Crystal; Space group; Case; Method; Plasma frequency (r2SCAN, with any SOC correction) [eV]
HfTaN; P3m1; spin-orbit: if heavy; the bands' velocities (r2SCAN, with PBEsol's spin-orbit correction); 3.35
Zr10In3Bi3; P-62m; -; the bands' velocities (r2SCAN, with PBEsol's spin-orbit correction); 2.24